triclinic WO₃ [P-1] / r²SCAN / W 5d orbital occupancy per atom 3.0 / normalized first moment of the occupied W 5d projected density of states about the VBM -4.31 eV / O 2p orbital occupancy per atom 4.8 / normalized first moment of the occupied O 2p projected density of states about the VBM -2.65 eV